Computed values

compound	space group	theory	lowest optical phonon at the zone centre (negative if imaginary) [cm⁻¹]
Au₂RhLu	No. 123	BEEF-vdW	86.50